Simulation summary

harmonic transition-state theory on r2SCAN+rVV10//rev-vdW-DF2 predicts that the H-elimination step cyclo[CH₂CH₂CH₂CH₂CH₂CH]* → cyclo[CH₂CH₂CH₂CH₂CHCH]* + H* on an Rh(100) slab (remark: the same calculation in rev-vdW-DF2 missed its lab check on barriers) has a log10(k_f/s⁻¹) at 200 °C of 10.7, a log10(k_f/s⁻¹) at 300 °C of 11.0, a log10(k_f/s⁻¹) at 400 °C of 11.3 and a base-10 logarithm of the per-site reverse rate constant in s⁻¹ at 300 °C and unit coverages of 5.8.
harmonic transition-state theory on RPBE//rev-vdW-DF2 predicts that the reaction Ru(dmbd)(CO)3* → Ru(dmbd)(CO)2* + CO* on Ru(0001) precovered with 3.8 NH per nm² (1.59 nm² cell, dmbd: 2,3-dimethylbutadiene) (remark: a ligand is bound by another atom than usual; may be too fast, as any rise to the separated fragments isn't counted) has a log10(k_f/s⁻¹) at 200 °C of 11.3, a log10(k_f/s⁻¹) at 300 °C of 11.6 and a log10(k_f/s⁻¹) at 400 °C of 11.9.